Computed values

Calculations on the band of the symmetric Hf-O stretch of O bonded to C and Hf (mixed with the motion of the slab's own bonds; one mode per cell) at the reacting site after the step O-H* + Hf(OMe)4 → O-Hf(OMe)3* + MeOH on α-Al2O3(0001) (hydroxylated, bridging OH: 15.3 nm⁻²) (1.4 nm² surface cell) with DFT (PBEsol) (remark: the product may have lower forms) yield a mean length of the stretching bonds of 2.013 Å.

Calculations on Cu at the Zn position paired with Al at the Zn position in wurtzite ZnO (charge +1, spin 1/2, about Cs symmetry, nucleus: Zn with 4 O at 1.97 to 1.99 Å, 3.18 Å from the atom with the most spin, mean of 2 alike) with HSE06 hybrid DFT yield a quadrupole coupling eQVzz/h of ⁶⁷Zn of -3.02 MHz, a field-gradient asymmetry η of 0.59, a net spin on the atom (in its Voronoi cell) of 0.000 electrons and a net d spin on the atom (in its PAW sphere) of 0.001 electrons.